According to PBEsol on HSE06 geometries, an In dopant on a Hf site in ferroelectric orthorhombic HfO2 (defect charge 0, electron spin 1/2, point symmetry ~C1) (remark: a lower, rearranged state exists; the electron may be partly the host's own) has a net spin on all the Hf atoms of -0.03 electrons, a net spin on all the In atoms of 0.00 electrons and a net spin on all the O atoms of 1.02 electrons.